formula & space group & case & method & remark & result \\
\hline
MgGa2SiN4 & I-42m & (110) surface & HSE06, as a correction to r2SCAN & from the mean of two faces 0.9 eV apart & E_vac − EC (HSE06) 2.42 eV; HSE06 ionisation potential (IP) for the lowest-energy facet 6.60 eV \\
GaGeO3 & P-31m, No. 162 & - & derived from HSE06, and from the study of doping limits (r2SCAN, against HSE06's band edges) & - & energy span from the hole-doping limit to the electron-doping limit 0.93 eV \\
Cs4BaCl6 & R-3c & - & r2SCAN & - & total magnetic moment per atom 0.00 μB/atom \\
Cd2SeTe3Zn2 & C2, No. 5 & neutral cadmium vacancy, Cd-rich & r2SCAN+rVV10 & - & E_f 2.77 eV \\
CrO32Se7Te8 & P1, No. 1 & - & HSE06 & - & calculated minimum direct band gap 3.36 eV \\
HfSe2S & P21/m & - & a search for surface states (r2SCAN) & - & calculated Eg(surface, semilocal) 0.72 eV \\
B4Os4Th & P4_2/n, No. 86 & - & r2SCAN & - & total magnetic moment per atom 0.00 μB/atom \\
ZrFe3 & R-3m & - & r2SCAN & - & V/N 14.3 A^3/atom \\